Formula	Space group	Case	Theory	Average N–Si bond length (3 bonds of the defect N, 64-site supercell, single k-point) [Å]
diamond cubic Si	Fd-3m	N on Si's site next to Zn on Si's site, charge -1, C3v symmetry	PBEsol at r²SCAN's lattice	1.874